First-principles data

Compound & System & Functional & Remark & Result \\
\hline
Si(100)-(2×1), with one Cl on each dimer atom & etch step (*Si)2(*SiCl)Si• + CCl4(g) → (*Si)2(*SiCl)SiCl + CCl3(g) (the dangling bond taking Cl from CCl4), 1.18 nm² cell & HSE06-D3(BJ)//r2SCAN+rVV10 & its k-points omit Γ, so the gap may be too wide & theoretical E_gap (thin slab, incl. surface states, before reaction) 1.48 eV; E_HOMO − E_vac of the slab before reaction -6.32 eV; slab conduction band minimum (CBM) including surface states, relative to vacuum, before reaction -4.84 eV; theoretical gap between the highest occupied and lowest unoccupied levels of the thin slab, surface states included, after the step and loss of any gaseous product 1.96 eV; E_HOMO of the reacted slab (E_vac = 0, any gas product removed) -6.49 eV; lowest unoccupied energy level of the slab relative to vacuum after the reaction step and removal of any gaseous product -4.54 eV \\
OH-functionalized amorphous SiO2 at 4.1 OH/nm² & etch step (*O)2Si(OH)2 + HF(g) → (*O)SiF(OH)2 + *OH (HF breaking the Si-O back bond; once the site has reacted with 1 H2O), reaction site: Si, initial bonds to O: 1.61, 1.63, 1.63 and 1.63 Å, bond broken: 1.63 Å, cell area: 1.45 nm² & r2SCAN+rVV10 & one patch of a glass that a learned potential made; one site of one small amorphous model; the surface is metastable, as it has a lower form & theoretical E_gap (thin slab, incl. surface states, before reaction) 6.30 eV; theoretical bandgap of the thin slab with surface states in the adsorbed-product configuration 6.38 eV \\